Computed values

## Si: the Si(001) surface with 3 N and 2 H added, structure 74734b
PBEsol results
energy referenced to the starting point: -0.42 eV